DFT results

Formula; Symmetry; Case; Theory; Remark; Result
monoclinic HfO2; P21/c; Si on Hf's site next to Ta on Hf's site, charge 0, spin 1/2, about C1 symmetry, nucleus: Hf with 7 O at 2.04 to 2.24 Å, 3.46 Å from the atom with the most spin; HSE06; -; "net spin on the atom (in its Voronoi cell) 0.010 electrons; net p spin on the atom (in its PAW sphere) 0.001 electrons; net d spin on the atom (in its PAW sphere) 0.010 electrons"
4H-SiC; -; Hg at the Si position, 4H polytype, charge +1, spin 3/2, on the hexagonal site of Si, about C3v symmetry, nucleus: Hg with 4 C at 2.18 to 2.19 Å, part of the defect, 2.18 Å from the atom with the most spin; r²SCAN on HSE06 geometries; -; net spin on the atom (in its Voronoi cell) 0.287 electrons
Si; -; Ca interstitial, charge 0, spin 1, about C3v symmetry, nucleus: Si with 4 Si at 2.33 to 2.49 Å and 1 Ca at 2.82 Å, 2.82 Å from the atom with the most spin, mean of 3 alike; PBEsol on HSE06 geometries; probably depends on the cell's size; net spin on the atom (in its Voronoi cell) 0.061 electrons